Calculated properties

Calculations on NiPb4 (space group #152) with SevenNet-l3i5 (machine-learned potential) (remark: without LO-TO splitting) yield a highest zone-center phonon frequency of 128 cm-1.
With PBEsol, we obtain for Fe3Al5 (space group #65) a density of states within about 0.4 eV of the Fermi level of 0.625 states/eV per atom, a spin polarisation near the Fermi level of -18.76 % and a largest spin moment on one atom of 0.701 μB.
Calculations on Ir4Rh4Zn4Al3Ge (space group #111) with r²SCAN yield a formation energy of -0.70 eV/atom.
With r2SCAN+D3(BJ)-ATM, we obtain for Cs2KHTe2O8 (space group #12) a computed smallest direct gap of 3.501 eV.
With G0W0+BSE, we obtain for Pb2HfZrO6 (space group #225) (in the Pb2HfTiO6 lattice) a refractive index at 589 nm with excitons of 2.669.
With PBEsol, we obtain for VSiP (space group P4/nmm) a bulk modulus of 179 GPa.
With r²SCAN, we obtain for ordered MnSn0.5Ge0.5 (space group #107) ((001) in-plane biaxial strain of +1%) a lattice constant a of 2.904 Å, a lattice constant c of 14.30 Å, a density of 8.290 g/cm³, a mean distance to the nearest neighbour of 2.517 Å, a shortest distance from Mn to its first shell of neighbours of 2.462 Å and a longest distance from Mn to its first shell of neighbours of 2.904 Å.
Calculations on CrCo3 (space group #139) with WC yield a computed band gap of 0.00 eV.
Calculations on Cr6InSi (space group #200) ((001) in-plane biaxial strain of -2%) with PET-OMat-S (machine-learned potential) yield a volume of 12.4 Å³/atom.
Calculations on NaLiZnSe2 (space group P3m1) with PBEsol yield an elastic Debye temperature of 270.7 K.
Calculations on Zr2N2BrI (space group Pmm2) with rev-vdW-DF2 yield a bulk modulus of 39 GPa.
Calculations on NdIrP (space group #109) with r²SCAN yield a volume of 19.7 Å³/atom.
Calculations on NaC9H7O7 (space group #2) with r²SCAN (remark: without LO-TO splitting) yield a highest zone-center phonon frequency of 3606 cm-1.
With PBEsol, we obtain for AgZn5 (space group #65) ((001) in-plane biaxial strain of -2.4%) (remark: doubtful) an energy relative to the unstrained cell of 8.042 meV/atom.
Calculations on Sr2SiH8 (space group #12) with optB88-vdW yield a mean electron effective mass of 1.22 m_e.
Calculations on Ga2Al2N3P (space group #160) ((0001) in-plane biaxial strain of -1%) with LDA yield a density of states within about 0.2 eV of the Fermi level of 0.108 states/eV per atom.